First-principles data

AuZnIn2 in P63/mmc by r2SCAN meta-GGA => computed band gap 0.0 eV
CaRu3SnGe in P-6m2 by HSE06 hybrid DFT => computed band gap 0.0 eV
Sc2InN3 in P-3m1 by HSE06 hybrid DFT => computed band gap 2.1 eV
oxygen (O) in Cmcm, at p = 6 GPa by SCAN+rVV10 => computed band gap 1.0 eV
Nb2VW in Fm-3m by PBEsol+SOC => computed band gap 0.0 eV
Ba2ZrPbO6 in I4/m by GGA-PBEsol => computed band gap 2.2 eV
Na2ZnSnSTe3 in Cm by HSE06 hybrid DFT => computed band gap 0.8 eV
ordered In0.5Al0.5Se in C2/c by evGW@r2SCAN => computed band gap 1.4 eV